Simulation summary

| Formula | System | Theory | Remark | Result |
|---|---|---|---|---|
| hexagonal GaN | B$_\text{Ga}$-Be$_\text{i}$ associate, charge +1, spin 1/2, about Cs symmetry, nucleus: Ga with 4 N at 1.93 to 1.95 Å, 4.81 Å from the atom with the most spin, mean of 2 alike | HSE | this charge is never the stable one | ⁶⁹Ga nuclear quadrupole coupling eQV_zz/h 2.83 MHz; asymmetry parameter of the electric-field-gradient (EFG) tensor 0.31; Voronoi spin population of the atom 0.005 electrons; PAW-sphere s spin population of the atom 0.003 electrons; net p-electron spin within the atom's projector augmented-wave sphere 0.003 electrons |
| monoclinic Ga$_{2}$O$_{3}$ | Be$_\text{Ga}$-V$_\text{Ga}$ associate, charge -1, spin 1/2, on the Ga site with 4 O at a mean 1.84 Å and the Ga site with 6 O at a mean 2.00 Å, about C1 symmetry, nucleus: Ga with 6 O at 1.89 to 2.20 Å, 2.2 Å from the atom with the most spin | PBEsol on HSE06 geometries | this charge is never the stable one; the ground state is unsure | ⁶⁹Ga nuclear quadrupole coupling eQV_zz/h 13.4 MHz; Voronoi spin population of the atom 0.001 electrons |